Computed values

Calculations on the gas-phase reaction GaMe(OMe)2 → Ga(OMe)2 + Me with r²SCAN-D4//PBE0-D3(BJ) (remark: not checked against measurements) yield a ΔH_diss(298 K) of the bond of 290.8 kJ mol⁻¹. Calculations on the gas-phase ion-pair formation e⁻ + MoCl5(NH2) → MoCl4(NH2)⁺ + Cl⁻ + e⁻ with B2GP-PLYP-D3(BJ)//ωB97X-D3(BJ) (remark: not checked against measurements) yield a thermochemical reaction threshold ΔE(0 K) of 6.60 eV. Calculations on ruthenium (Ru) [Fm-3m] (tensile loading in the [111] direction, uniaxial stress state) with RPBE (remark: past the first instability in r2SCAN) yield a true stress at 20% tensile strain of 46.0 GPa, a true stress at 22.5% tensile strain of 45.1 GPa and a true stress at 25% tensile strain of 43.7 GPa. Calculations on O-vacancy defect in a-In-Ga-Zn-O of metal composition In:Ga:Zn = 4:1:1 (atomic) (structure 5, 174 atoms per cell) with r²SCAN (remark: a learned potential made the glass; not checked against measurements; a lower path may be missing) yield a migration energy for long-range transport measured from the global-minimum site, charge state +2 of 1.61 eV. With r²SCAN on HSE06 geometries, we obtain for In_Si-O_i in diamond cubic silicon (charge 0, spin 1/2, about Cs symmetry, nucleus: Si with 1 O at 1.64 Å and 3 Si at 2.33 to 2.35 Å, 3.18 Å from the atom with the most spin) (remark: the isotropic part lacks core polarization) a Si-29 contact hyperfine constant of -16.9 MHz and an anisotropic part b of the silicon-29 hyperfine interaction (where A∥ = a + 2b) of -1.90 MHz. Calculations on a Ge_N center in wurtzite gallium nitride [P63mc] (0 charge state, S = 1/2, symmetry close to C1) with PBEsol on HSE06 geometries yield a net unpaired spin on all gallium atoms combined of 0.24 electrons, a net unpaired spin on all germanium atoms combined of 0.35 electrons and a net unpaired spin on all nitrogen atoms combined of 0.41 electrons. With RPBE, we obtain for P at the Σ3 (112)[1-10] symmetric tilt grain boundary in fcc Rh (one solute atom per 0.71 nm²) (remark: only its sign in r2SCAN was checked against measurements) a Rice-Wang ΔW_sep per solute, no solute migration to a better surface site after cleavage (< 0 embrittling) of -0.91 eV. With r²SCAN-D4/SMD//B3LYP-D4 with no outer waters, we obtain for the aqueous equilibrium [MoO2(O2)(OH)]⁻ + H2O2 ⇌ [MoO(O2)2(OH)]⁻ + H2O (ligand, in any protonation state: peroxide) (remark: not checked against measurements, and ωB97M-V/SMD's mean absolute error on binding constants is 8.1 log units) a log10(Keq) at T = 25 °C of 6.3.